{"compound": "Mn2Co3Ni3", "space_group": "#25", "method": "PET-OMat-S (machine-learned potential)", "compression modulus [GPa]": 125}